Calculated properties

We ran DFT (PBEsol) on an ultrathin sheet of Ta2NbSnTe4Se4 (remark: doubtful: it includes the strain energy of another functional's geometry) and found that its mixing enthalpy ΔH_mix with respect to TaNbTe2Se2 and TaSnTe2Se2 in the same 2D structure is 36.53 meV per atom.